First-principles data

- Sb4SSeTe4, sheet: PBEsol me* 0.11 m₀
- SrZnGe2O6 (space group R-3): PBEsol me* 0.36 m₀